Computed values

Q: What does PBEsol give for La at the Σ9 (114)[1-10] symmetric tilt grain boundary in bcc Mo (one solute atom per 0.84 nm²) (remark: only its sign in r2SCAN was checked against measurements)?
A: The Rice-Wang strengthening energy per solute atom (positive = strengthening, negative = embrittling), solute left at its as-cleaved site is -1.82 eV.

Task: estimate the HISS result for Sb_Hf in hafnium orthosilicate in I4₁/amd, tetragonal (spin magnetic moments of 1 and 0 μB in charge states 0 and -1, respectively) (remark: one charge is never the lowest (negative U); this method missed its lab check).
Answer: (0/−) charge transition level above the VBM 3.77 eV and (0/−) charge transition level below the CBM 4.44 eV

Q: What does HSE06+D3(BJ) give for the O interstitial near the amorphous HfO₂/monolayer MoS₂ interface (0.4 Å into the monolayer MoS2 from interface 1, bonded to 3 Hf at charge +1, bonded to 3 Hf at charge -2) (remark: one site in one model; its depth differs with its charge)?
A: The integrated spin density in charge state -1 is 1 Bohr magnetons, the d(O–Hf), shortest bond of the O atom, q = -1 is 2.152 angstrom, the IAO partial charge on O (charge state -1) is -0.56 e and the highest Hirshfeld atomic spin density, on O, q = -1 is 0.56 Bohr magnetons.

Task: estimate the r2SCAN on HSE06 geometries result for Zn_Al-Zr_Al in wurtzite aluminum nitride (charge -1, spin 1/2, about Cs symmetry, nucleus: Zr with 5 N at 1.99 to 2.70 Å, part of the defect and with the most spin) (remark: hardly checked against measurements for such a metal; much of the isotropic part may be the PAW potential's error; the isotropic part is numerically unsure by about 3 MHz; the orbital term is left out, and may be large; the isotropic part lacks core polarization; in a test radical the isotropic part was over 25% off the all-electron value).
Answer: isotropic hyperfine parameter a for zirconium-91 86.0 MHz

Q: What does r2SCAN on r2SCAN+rVV10 geometries give for a Hf atom (bonded to 4 N, and to N of the surface) of intact adsorbed Hf(NEtMe)4 on distorted cubic TaN(100) without adsorbates (surface coverage 0.65 nm⁻²) (remark: the thin slab distorts; the surface is metastable, as it has a lower form)?
A: The net Bader charge of the hafnium atom in the ground state is 2.30 e, the q_Bader(Hf) with the core hole (hole charge included) is 2.05 e and the number of electrons gained by the adsorbate on core-hole formation from Bader analysis, which overestimates the charge transfer is 1.07.

Task: estimate the PBEsol result for diffusion of the pair of substitutional S and a vacancy on Si sites in bulk tetragonal WSi2 (remark: the same calculation in r2SCAN missed its lab check).
Answer: barrier to migration 1.22 eV

Task: estimate the r2SCAN+rVV10 result for the band of the symmetric N-H stretch of weakly hydrogen-bonded NH2 bonded to Ga and Hf (one mode per cell) at the reacting site after the step N-H* + HfCl4 → N-HfCl3* + HCl on NH₂/H-terminated GaN(101̄0) (one NH₂ on each surface Ga, one H on each surface N) (simulation cell of 1.0 nm²) (remark: not checked against measurements; the product may have lower forms).
Answer: infrared band strength per cell for out-of-plane polarisation 1.3 km/mol

Q: What does r2SCAN with semicore states give for a Zn atom (bonded to 4 O at 1.95 to 2.07 Å) in amorphous phase of In-Ga-Zn-O with 1:2:1 cation stoichiometry (pristine structure from quench run 5) (remark: such values missed their lab check; a learned potential made the glass)?
A: The nuclear quadrupole coupling constant C_Q of ⁶⁷Zn is -21.0 MHz.

Q: What does r2SCAN+rVV10//rev-vdW-DF2 give for the reaction Ru(acac)2(CO)2* + O* → Ru(acac)2(CO)* + CO2* on Ru(10-11) (acac: acetylacetonate) (remark: the same calculation in rev-vdW-DF2 missed its lab check; the barrier may be far too high, as the path may not begin at the reactant's lowest pose; only an estimate, as no saddle converged)?
A: The ETS − EIS, with the reactants adsorbed separately as the initial state is 1.99 eV.

Q: What does LAK with a full core hole on r2SCAN geometries give for an O atom (of a hydroxyl; neighbours Zn at 2.07 Å (which has 5 O), In at 2.23 Å (6 O), In at 2.30 Å (6 O); H at 0.986 Å; 0.99 Å from the defect) at interstitial H (charge +1; as a hydroxyl; nearest metals In at 2.3 Å, Zn at 2.5 Å, In at 2.6 Å, Zn at 3.0 Å and In at 3.1 Å) in amorphous phase of In-Ga-Zn-O with 2:1:3 cation stoichiometry (convolved with a 1 eV broadening function, energies calibrated on the observed peak of ZnO) (remark: not checked against measurements; a learned potential made the glass)?
A: The O K-edge XAS peak cross-section (1st of 2 peaks) is 1.53 Mb and the peak absorption cross section at the oxygen K edge (2nd peak out of 2) is 1.08 Mb.

Q: What does TASK on r2SCAN geometries give for InAlP₂ (P-4m2) with a substitutional C concentration of 6.8×10²⁰/cm³ (6.25% of In lattice sites) (ordered alloy, charge-neutral dopants repeated periodically, cell at the pristine-host r2SCAN lattice, dopant site symmetry m (Cs), spin-orbit omitted) (remark: not checked against measurements; another form is close in energy, and other methods may prefer it)?
A: The calculated average energy of the spin-minority C p gap state, referenced to the valence-band maximum is 1.67 eV, the calculated lower band edge of the minority-spin C p defect band within the gap, above EV is 1.63 eV, the calculated maximum energy of the minority-spin C p-derived gap states above the VBM is 1.71 eV, the percent occupancy of the minority-spin C p level in the forbidden gap is 0.0 % and the share on C of the minority-spin C p level in the gap is 37 %.

Q: What does r2SCAN+rVV10 give for the short-circuited TiN(111)/wz-Al₀.₆₇Sc₀.₃₃N(0001)/TiN(111) heterostructure with each electrode terminated by its Ti plane (8 cation planes thick, ordered alloy with zigzag chains of the rarer cation, rock-salt TiN strained to fit the film, abrupt single-domain model, with W in place of the metal of the electrode's first plane at its top interface, polarized toward the top interface, at the interface that the polarization points toward) (remark: not checked against measurements; the electrode is strained by up to 5.6%; an electrode reconstructed)?
A: The areal density of contacts between scandium in the film and tungsten in the electrode is 25.3 per nm², the shortest Sc(film)–W(electrode) distance is 2.76 angstrom, the average contact length d_avg from scandium in the film to tungsten in the electrode is 3.69 angstrom, the areal density of contacts between aluminum in the film and tungsten in the electrode is 21.7 per nm², the shortest Al(film)–W(electrode) distance is 2.98 angstrom and the average contact length d_avg from aluminum in the film to tungsten in the electrode is 3.03 angstrom.

Q: What does r²SCAN give for the 36 In atoms in amorphous In-Zn oxide (In:Zn = 1:1) (defect-free, quenched sample 7) (remark: not checked against measurements; a learned potential made the glass)?
A: The mean In 1s core-level binding-energy shift in the initial-state approximation for the 21 sites bonded to 5 O, with respect to the mean of all In sites is 0.09 eV and the mean In 1s core-level binding-energy shift in the initial-state approximation for the 13 sites bonded to 6 O, with respect to the mean of all In sites is -0.15 eV.

Task: estimate the r²SCAN result for Mn_Ta in tantalum(V) nitride in Cmcm, orthorhombic (Wyckoff position 8f, coordinated by 6 N at 2.09 Å on average).
Answer: unpaired electron count at charge +1 1 and on-site magnetic moment of Mn in the +1 charge state, integrated over the PAW sphere 1.71 Bohr magnetons

Q: What does HSE06 give for substitutional vanadium on the Y site in cubic yttria in Ia3̄, cubic (charge -1, spin 3/2, on the Y site with 6 O at a mean 2.28 Å, about S6 symmetry, nucleus: V with 6 O at 2.27 Å, part of the defect and with the most spin) (remark: transition-metal guests' couplings missed their lab check; the orbital term is left out, and may be large)?
A: The A(⁵¹V) principal value (smallest in magnitude) is -115 MHz, the middle ⁵¹V HFC tensor eigenvalue (sorted by absolute value) is -135 MHz, the largest-magnitude principal value of the ⁵¹V hyperfine tensor is -135 MHz and the core spin-polarization contribution to A_iso(⁵¹V) is -230 MHz.

Task: estimate the r2SCAN+rVV10 result for the reaction O-H* + O-Sn(OH)3* → (O)2Sn(OH)2* + H2O (condensation; following O-H* + SnCl4 → O-SnCl3* + HCl and then O-SnCl3* + H2O → O-SnCl2(OH)* + HCl and then O-SnCl2(OH)* + H2O → O-SnCl(OH)2* + HCl and then O-SnCl(OH)2* + H2O → O-Sn(OH)3* + HCl; the grafted Sn is bonded to one O and two OH of the surface) on hydroxylated α-Al2O3(0001), with 15.3 bridging OH per nm² (1.37 nm² cell).
Answer: E_HOMO − E_vac of the slab after the reaction step with any gaseous product removed -6.07 eV, energy of the slab's lowest unoccupied state relative to the vacuum level after reaction and removal of any gas-phase product -1.75 eV and μ_after − μ_before for the surface in this step (per cell, outward component, without any gaseous product) -0.10 e Å

Task: estimate the r2SCAN+rVV10 result for the etch step (*N)ZrF3 + HF(g) + H2O(g) → *NH + H2O(g) + ZrF4(g) (HF breaking the last Zr-N back bond, with H2O as the proton's relay; once the site has reacted with 2 HF; Zr in place of the reacting Si atom; the site also has a dative bond to *NH2) on β-Si3N4(0001) with 6.0 NH2 and 6.0 NH per nm² (1.50 nm² cell) (remark: not checked against measurements).
Answer: E_coads (both molecules before reaction, negative when bound) -1.63 eV, net energy change from isolated reactants to isolated products 0.33 eV, reaction energy ΔEr (free reactants to adsorbed products, desorption excluded) -2.32 eV and energy change on desorption of both gaseous product molecules 2.66 eV

Q: What does vdW-DF2 give for SiH2(NHtBu)2 adsorbed on bare TiN(111), ending in Ti (coverage 0.68 per nm², reacted: split into SiC8H21N2 (on Ti) and H (on Ti), 1 Si-H bond opened) (remark: the same calculation in r2SCAN+rVV10 missed its lab check; other products may be lower)?
A: The reactive adsorption energy E_ads vs. gas-phase adsorbate (more negative = stronger binding) is -3.20 eV.

Q: What does r2SCAN+rVV10 give for the band of the N-C stretch of CH3 bonded to N (mixed with the N-C stretch of CH2 bonded to C and N; one mode per cell) at the reacting site after the step O-H* + (O)2Hf(NEtMe)2* → (O)3Hf(NEtMe)* + HNEtMe (earlier: Hf(NEtMe)4 binds at O-H and loses NEtMe as HNEtMe, then the grafted group loses NEtMe as HNEtMe to another O-H) on a-SiO₂ (4.1 OH/nm²) (simulation cell of 1.5 nm²) (remark: such values missed their lab check in r2SCAN+rVV10; one small patch, and a learned potential made the glass; the product may have lower forms)?
A: The vibrational frequency in the harmonic approximation is 1168 1/cm.

Q: What does r²SCAN give for the 10 non-hydroxyl O atoms (those within 4 Å of the defect) at interstitial H (charge -1; as a hydroxyl; nearest metals Zn at 2.2 Å, In at 2.4 Å, Zn at 2.4 Å, Zn at 2.7 Å and Zn at 3.0 Å) in amorphous In-Ga-Zn oxide (In:Ga:Zn = 1:1:2) (remark: not checked against measurements; a learned potential made the glass; it may ionize in a larger cell; metals trap two of the electrons, and in HSE06 such forms are almost never as stable as charge +1; without the cell's charged background, about 0.2 eV higher per unit of positive charge)?
A: The average defect-induced change in the initial-state O 1s binding energy of the same atoms is -0.09 eV.

Q: What does rev-vdW-DF2 give for the reaction AlH3(N(CH3)3)* → AlH3* + N(CH3)3* on Al-terminated RuAl(100) precovered with 22.3 Ru per nm² (A = 1.07 nm²) (remark: the layer has a lower arrangement that the search missed; the program warned about an electronic state; the layer is metastable)?
A: The Al–N distance in the transition state, breaking bond is 2.66 angstrom, the TS imaginary mode frequency with a frozen slab (absolute value) is 108 1/cm, the net Bader charge of the adsorbate at the transition state is 0.48 e and the zero-point vibrational energy correction to the forward reaction barrier is -0.08 eV.

Task: estimate the HSE06-D3(BJ)//r2SCAN+rVV10 result for the etch step (*Si)2(*SiH)Si• + CCl4(g) → (*Si)2(*SiH)SiCl + CCl3(g) (the dangling bond taking Cl from CCl4) on dimerized Si(100)-(2×1) with one terminal Si-H bond per dimer atom (in-plane cell area of 1.18 nm²) (remark: this method missed its lab check on barriers; no saddle was found; semilocal DFT tends to lower or remove radicals' barriers; the barrier from the intact adsorbed state is unknown).
Answer: overall activation energy (maximum energy rise from any state to any later state, desorption included) 0.26 eV

Task: estimate the LAK on r2SCAN geometries result for an In atom (neighbours O at 2.12, 2.14, 2.15, 2.15 and 2.18 Å; nearest metal Ga at 2.99 Å; 4.32 Å from the defect) at an O vacancy holding one H (charge 0; as H on metal; the missing O was bonded to 1 In and 2 Ga; nearest metals Ga at 1.8 Å, In at 2.2 Å, Ga at 2.3 Å, Ga at 3.3 Å and Ga at 3.7 Å) in non-crystalline In-Ga oxide of metal composition In:Ga = 1:2 (remark: a learned potential made the glass; this form is never the stable one in HSE06).
Answer: s-like net spin within the atom's PAW radius 0.006 electrons, p component of the local spin magnetization in the PAW sphere 0.003 electrons and atomic d spin population ρd within the PAW radius 0.001 electrons

Q: What does r2SCAN+rVV10 give for the reaction Sr(CO)* + CO(g) → Sr(CO)2* at a top Sr atom (originally bonded to 7 F) on SrF₂(111) (cell area 1.29 nm²) (remark: not checked against measurements; a state may be metastable)?
A: The ligand uptake energy (negative = exothermic) is 1.67 eV.

Task: estimate the B3LYP-D4/C-PCM result for the second saddle point along the reaction path for Y–O bond rupture by HCl in water-solvated YCl₂(H₂O)-OY(OH)₂(H₂O) (cluster model for Y₂O₃) (3 further explicit waters, etchant at 1 mol/L, its parts already together, a path on which the metal first binds the new group; at this point: Y-O breaks).
Answer: Y-O bond distance (bond to the leaving group) 3.178 angstrom and modulus of the imaginary frequency ωi 99 1/cm

Task: estimate the r2SCAN on HSE06 geometries result for W_In-v_Zn in IGZO in P2/m, monoclinic (Ga and Zn ordered in rows, charge 0, spin 1/2, on the In site with 6 O at a mean 2.19 Å, about C1 symmetry, nucleus: Zn with 5 O at 1.96 to 2.18 Å, 3.19 Å from the atom with the most spin) (remark: sensitive to the k-mesh).
Answer: ⁶⁷Zn electric quadrupole coupling e²qQ/h 15.0 MHz and net spin within the atom's Voronoi cell 0.008 electrons

Q: What does harmonic transition-state theory on RPBE//rev-vdW-DF2 give for the reaction TiCpCl3* → TiCl3* + (Cp)* on Si-terminated C54-TiSi2(111) precovered with 13.9 H per nm² (A = 1.36 nm²) (remark: the surface itself rearranges; may include a further rebuilding of the surface; the path may rise further; a lower path may have been missed; only an estimate, as no saddle converged; may be too fast, as any rise to the separated fragments isn't counted; the reactant is unbound in this method, so this means little)?
A: The log10(kf/s⁻¹) at 200 °C is -11.8, the log10(kf/s⁻¹) at 300 °C is -7.7 and the log10(kf/s⁻¹) at 400 °C is -4.8.

Task: estimate the r²SCAN result for a Zn atom (bonded to 4 O; 3.67 Å from the defect) at interstitial H (charge -1; as H on metal; nearest metals Ga at 1.7 Å, Ga at 1.8 Å, Ga at 2.8 Å, Ga at 3.0 Å and Ga at 3.6 Å) in non-crystalline Ga-Zn oxide of metal composition Ga:Zn = 5:1 (remark: not checked against measurements; a learned potential made the glass; usually not the lowest form at this charge; includes a lasting rearrangement of the glass; without the cell's charged background, about 0.2 eV higher per unit of positive charge; with the core hole its sign may differ).
Answer: initial-state contribution to the Zn 1s binding energy shift from the average over Zn atoms in the defect-free film 0.05 eV and initial-state Zn 1s core-level binding energy shift relative to the same atom in the defect-free structure -0.10 eV

Task: estimate the r2SCAN on HSE06 geometries result for Ge_Zr-v_O in monoclinic zirconium dioxide (charge -1, spin 1/2, on the O site with 3 Zr at a mean 2.09 Å, about C1 symmetry, nucleus: Zr with 6 O at 2.04 to 2.28 Å, 2.89 Å from the atom with the most spin).
Answer: net spin within the atom's Voronoi cell 0.170 electrons

Task: estimate the rev-vdW-DF2//r2SCAN+rVV10 result for the reaction Sc(acnac)3* → Sc vacancy + Sc(acnac)3(g) (acnac = 4-iminopent-2-en-2-olate) at a top Sc atom (originally bonded to 5 F) on ScF₃(100) at its fivefold site (cell area 1.62 nm²) (remark: not checked against measurements; a state may be metastable; crowded by its periodic images; includes a rearrangement of the surface; the vacancy's form may be peculiar to r2SCAN+rVV10).
Answer: ΔE_des of the etch product 3.55 eV

Q: What does ωB97M-V/SMD//B3LYP-D4 give for the oxidative attack of H₂O₂ on the Cd–Se bond of the Cd(OH)(H₂O)₂–SeH cluster model of CdSe in water (3 additional explicit waters, etchant concentration 1 mol L⁻¹, via a stepwise oxidation mechanism, not the lowest route located) (remark: this method missed its lab check; the vibrations don't confirm a saddle; probably too high, as this functional overestimates saddles with a long O-O bond; the metal has fewer neighbors than in many solids, so may react far more easily than its film; the metal may hold too few waters; ωB97M-V's barriers on metals are below measured ones)?
A: The Δ‡G at 25 °C (greatest increase from the reactants or any preceding local minimum) is 125.0 kJ mol⁻¹.

Q: What does rev-vdW-DF2 give for an ordered monolayer of the alcohol C12H26O (R-OH → RO* + ½ H2, R = dodecyl) on clean Rh(111) (packing density 5.36 molecules/nm², 1 per supercell) (remark: this kind of calculation missed its lab check)?
A: The adlayer thickness from the outermost atom of the uncoated surface to that of the adsorbates, disregarding hydrogen is 16.4 angstrom.